According to DFT (r2SCAN), YCdCu (space group I4mm, #107) (lattice fixed to that of YAgCu) has a mean nearest-neighbour (NN) spacing of 2.859 angstrom and a ⟨d⟩ from the Cd site to its 14 NNs of 3.139 angstrom.

According to DFT (r2SCAN), ZnWO4 (space group P2/c) (+2.4% uniaxial strain along [001], other dimensions held) has a mean nearest-neighbour (NN) spacing of 1.876 angstrom, a minimum first-shell distance around W of 1.792 angstrom and a distance from W to its farthest first-shell neighbor of 2.149 angstrom.

At the DFT (r2SCAN) level, NaGaS2 (space group I-42d, #122) (lattice fixed to that of AgGaS2) shows a mean nearest-neighbour (NN) spacing of 2.338 angstrom and a ⟨d⟩ from the Na site to its 4 NNs of 2.602 angstrom.

According to DFT (PBEsol), Ba2IrNiO6 (space group I4/mmm, #139) (lattice fixed to that of Sr2IrNiO6) has a mean nearest-neighbour (NN) spacing of 2.088 angstrom and a ⟨d⟩ from the Ba site to its 12 NNs of 2.755 angstrom.

At the DFT (r2SCAN) level, epsilon-Ag3Sn (+2% (001) biaxial strain, out-of-plane dimension fixed) shows a mean nearest-neighbour (NN) spacing of 2.975 angstrom, a minimum first-shell distance around Ag of 2.972 angstrom and a distance from Ag to its farthest first-shell neighbor of 3.072 angstrom.

According to DFT (r2SCAN), Ga2Te3 (space group I41md, #109) (+1.5% (001) biaxial strain, out-of-plane dimension fixed) has a mean nearest-neighbour (NN) spacing of 2.613 angstrom, a minimum first-shell distance around Te of 2.596 angstrom and a distance from Te to its farthest first-shell neighbor of 2.698 angstrom.

According to DFT (r2SCAN), ScGaN2 (space group P2/m, #10) (lattice fixed to that of ScAlN2) has a mean nearest-neighbour (NN) spacing of 2.107 angstrom and a ⟨d⟩ from the Ga site to its 6 NNs of 2.121 angstrom.

According to r²SCAN+rVV10, PtTi2S3Se3 (space group P3m1) (on the lattice of PtZr2S3Se3) has a mean nearest-neighbour (NN) spacing of 2.496 angstrom and a ⟨d⟩ from the Ti site to its 6 NNs of 2.540 angstrom.

According to DFT (PBEsol), InAlSe2 (space group P-1, #2) (lattice fixed to that of InAlS2) has a mean nearest-neighbour (NN) spacing of 2.538 angstrom and a ⟨d⟩ from the Se site to its 2 NNs of 2.390 angstrom.

At the hybrid DFT (HSE06) level, RaSrBiAsO6 (space group R3) (on the lattice of BaSrBiAsO6) shows a mean nearest-neighbour (NN) spacing of 2.066 angstrom and a ⟨d⟩ from the Ra site to its 9 NNs of 2.872 angstrom.

At the DFT (r2SCAN) level, LiTaRuGe (space group F-43m) (on the lattice of LiTaRuSi) shows a mean nearest-neighbour (NN) spacing of 2.604 angstrom and a ⟨d⟩ from the Ge site to its 8 NNs of 2.604 angstrom.

According to DFT (r2SCAN), TlSe3Cl (space group R3m, #160) has a mean nearest-neighbour (NN) spacing of 2.629 angstrom, a length of lattice vector a of 7.631 angstrom, a cell length c of 9.654 angstrom and an average Se-site bond length (first coordination sphere) of 2.393 angstrom.

At the DFT (r2SCAN) level, TiIr5P (space group P4/mmm, #123) (lattice fixed to that of TiPt5P) shows a mean nearest-neighbour (NN) spacing of 2.549 angstrom and an average Ir-site bond length (first coordination sphere) of 2.651 angstrom.

At the DFT (r2SCAN) level, Hg2Zn3SSe4 (space group R3m, #160) (lattice fixed to that of Cd2Zn3SSe4) shows a mean nearest-neighbour (NN) spacing of 2.450 angstrom and a ⟨d⟩ from the Hg site to its 4 NNs of 2.598 angstrom.

According to hybrid DFT (HSE06), Tl2SCl4IBr (space group I4mm) (on the lattice of Cs2SCl4IBr) has a mean nearest-neighbour (NN) spacing of 2.619 angstrom and a ⟨d⟩ from the Tl site to its 12 NNs of 3.859 angstrom.

At the DFT (r2SCAN) level, In2GaAl2P5 (space group I-4m2, #119) ([110]–[001] shear strain: +1.5%) shows a mean nearest-neighbour (NN) spacing of 2.409 angstrom, a minimum first-shell distance around Ga of 2.380 angstrom and a distance from Ga to its farthest first-shell neighbor of 2.391 angstrom.

According to DFT (PBEsol), BaAl2H2 (space group P-3m1, #164) (remark: doubtful) has a mean nearest-neighbour (NN) spacing of 1.918 angstrom and an average Al-site bond length (first coordination sphere) of 1.720 angstrom.

At the DFT (r2SCAN) level, Ag8SF6 (space group R-3, #148) (+1.5% (10-10) biaxial strain, out-of-plane dimension fixed) shows a mean nearest-neighbour (NN) spacing of 2.223 angstrom, a minimum first-shell distance around Ag of 2.188 angstrom and a distance from Ag to its farthest first-shell neighbor of 2.314 angstrom.

At the DFT (r2SCAN) level, Cd3SnS2Se2 (space group Cmmm, #65) (lattice fixed to that of Pb3SnS2Se2) shows a mean nearest-neighbour (NN) spacing of 2.986 angstrom and a ⟨d⟩ from the Cd site to its 6 NNs of 2.999 angstrom.

At the DFT (r2SCAN) level, BaNa2Mg (space group Fm-3m, #225) (lattice fixed to that of BaCa2Mg) shows a mean nearest-neighbour (NN) spacing of 3.693 angstrom and a ⟨d⟩ from the Na site to its 8 NNs of 3.693 angstrom.

At the DFT (r2SCAN) level, AuB (space group I4/mmm, #139) (lattice fixed to that of PtB) shows a mean nearest-neighbour (NN) spacing of 1.900 angstrom and a ⟨d⟩ from the Au site to its 4 NNs of 2.189 angstrom.

At the DFT (r2SCAN) level, Cd4Sn2SeTe5 (space group P3m1) (on the lattice of Pb4Sn2SeTe5) shows a mean nearest-neighbour (NN) spacing of 2.890 angstrom and a ⟨d⟩ from the Cd site to its 6 NNs of 3.244 angstrom.

At the DFT (r2SCAN) level, In2Al2N3As (space group Pmm2, #25) (lattice fixed to that of Ga2Al2N3As) shows a mean nearest-neighbour (NN) spacing of 1.968 angstrom and an average In-site bond length (first coordination sphere) of 2.083 angstrom.

At the DFT (r2SCAN) level, Cu2CdPbSTe3 (space group Cm, #8) (lattice fixed to that of Cu2CdGeSTe3) shows a mean nearest-neighbour (NN) spacing of 2.413 angstrom and a ⟨d⟩ from the Pb site to its 4 NNs of 2.766 angstrom.

At the DFT (r2SCAN) level, Sc2YGaN4 (space group R3m) (on the lattice of Sc2InGaN4) shows a mean nearest-neighbour (NN) spacing of 2.213 angstrom and a ⟨d⟩ from the Y site to its 6 NNs of 2.328 angstrom.

At the hybrid DFT (HSE06) level, Ba2OsBiO6 (space group R-3, #148) (+1.5% axial strain along [1-100] at fixed cross-section) (remark: not the ground state) shows a mean nearest-neighbour (NN) spacing of 2.166 angstrom, a minimum first-shell distance around Ba of 2.774 angstrom and a distance from Ba to its farthest first-shell neighbor of 3.138 angstrom.

At the DFT (r2SCAN) level, LiTaF6 (space group Fm-3m, #225) (lattice fixed to that of LiVF6) shows a mean nearest-neighbour (NN) spacing of 1.891 angstrom and a ⟨d⟩ from the Ta site to its 6 NNs of 1.891 angstrom.

At the DFT (r2SCAN) level, RbGaH (space group R-3m, #166) (remark: doubtful) shows a mean nearest-neighbour (NN) spacing of 2.077 angstrom.

According to r²SCAN+D3(BJ), Tl2O2ClI (space group Pmm2, #25) (+3.6% (001) biaxial strain, out-of-plane dimension fixed) has a mean nearest-neighbour (NN) spacing of 2.448 angstrom, a minimum first-shell distance around O of 2.257 angstrom and a distance from O to its farthest first-shell neighbor of 2.397 angstrom.

At the DFT (r2SCAN) level, CrB3 (space group R-3m, #166) (lattice fixed to that of WB3) shows a mean nearest-neighbour (NN) spacing of 1.867 angstrom and a ⟨d⟩ from the Cr site to its 12 NNs of 2.333 angstrom.

According to DFT (r2SCAN), LaRh3Al2 (space group P6/mmm, #191) (lattice fixed to that of LaAg3Al2) has a mean nearest-neighbour (NN) spacing of 2.799 angstrom and a ⟨d⟩ from the Rh site to its 8 NNs of 2.783 angstrom.

At the DFT (r2SCAN) level, CdZn3GeO6 (space group R3m) (on the lattice of CdZn3SnO6) shows a mean nearest-neighbour (NN) spacing of 2.001 angstrom and a ⟨d⟩ from the Ge site to its 7 NNs of 2.094 angstrom.